Calculated properties

compound  symmetry  system  method  remark  net spin moment of the cell [μB]  largest spin moment on one atom [μB]
CaBiO3  R3  Te-for-Bi substitution (site 1 of 2), 1 of 6 replaced  r²SCAN+D3(BJ)-ATM  -  1  0.175
In5AlN5As  P3m1  Zn-for-Al substitution, 1 of 4 replaced  GGA-PBEsol  doubtful  0.416  0.020
SnSiO4  Cmmm  Bi-for-Si substitution, 1 of 4 replaced  r²SCAN  doubtful  0.375  0.050
W4Se3Te5  P3m1  As substituting for Te (site 3 of 5), 1 in 15  r²SCAN  doubtful  0.251  0.054